{"compound": "rhombohedral Hf1 Sb2 Sr1", "space_group": "R-3m", "system": "silicon substitutional on antimony, 1 in 14", "method": "DFT (LDA)", "density of electronic states g(E) within roughly 0.4 eV on either side of the Fermi level [states/eV per atom]": 0.270}
{"compound": "cubic ZrC", "system": "neutral vacancy on the carbon sublattice, 32-atom cell", "method": "DFT-PBE", "density of electronic states g(E) within roughly 0.4 eV on either side of the Fermi level [states/eV per atom]": 0.227}
{"compound": "alpha-TiCl3", "system": "cadmium substitutional on titanium, 25% Cd", "method": "DFT (LDA)", "remark": "doubtful", "density of electronic states g(E) within roughly 0.4 eV on either side of the Fermi level [states/eV per atom]": 0.528, "degree of spin polarisation around EF [%]": 69.75}
{"compound": "orthorhombic ordered Hf0.5Zr0.5TaSi2", "space_group": "Pmm2", "system": "niobium substitutional on tantalum (site 1 of 2), under +2% of biaxial strain in the (001) plane ({10-10} on the underlying hexagonal axes), 25% Nb", "method": "DFT-PBEsol", "density of electronic states g(E) within roughly 0.4 eV on either side of the Fermi level [states/eV per atom]": 0.487}
{"compound": "TaNbC2", "space_group": "Pmma", "system": "neutral Nb-on-Ta antisite, 32-atom cell", "method": "AM05", "density of electronic states g(E) within roughly 0.4 eV on either side of the Fermi level [states/eV per atom]": 0.419}
{"compound": "monoclinic S4 Sn1 Ti1", "space_group": "Cm", "method": "r2SCAN+rVV10", "density of electronic states g(E) within roughly 0.4 eV on either side of the Fermi level [states/eV per atom]": 0.133}
{"compound": "SnGe", "space_group": "I-4m2", "method": "DFT-PBE", "density of electronic states g(E) within roughly 0.4 eV on either side of the Fermi level [states/eV per atom]": 0.474, "enthalpy of mixing ΔH_mix with respect to pure I41/amd tin and I41/amd germanium [meV/atom]": 30.56}
{"compound": "InAuSb2", "space_group": "P3m1", "method": "DFT-r2SCAN", "density of electronic states g(E) within roughly 0.4 eV on either side of the Fermi level [states/eV per atom]": 0.555}
{"compound": "monoclinic Ga1 Ge1 In3 Te5", "space_group": "C2", "method": "DFT-r2SCAN", "density of electronic states g(E) within roughly 0.4 eV on either side of the Fermi level [states/eV per atom]": 0.378}
{"compound": "tetragonal Al4 Ba1", "space_group": "I4/mmm", "system": "silicon substitutional on aluminum (4-fold site), 5% Si", "method": "DFT-PBE", "density of electronic states g(E) within roughly 0.4 eV on either side of the Fermi level [states/eV per atom]": 0.296}
{"compound": "tetragonal Ir1 La1 Si3", "space_group": "I4mm", "system": "aluminum substitutional on silicon (5-fold site), 16.7% Al", "method": "DFT-PBEsol", "density of electronic states g(E) within roughly 0.4 eV on either side of the Fermi level [states/eV per atom]": 0.320}
{"compound": "trigonal As1 In3 Sb2", "space_group": "P3m1", "system": "neutral vacancy on the antimony sublattice (site 2 of 2), 24-atom cell", "method": "DFT-PBEsol", "remark": "doubtful", "density of electronic states g(E) within roughly 0.4 eV on either side of the Fermi level [states/eV per atom]": 0.177}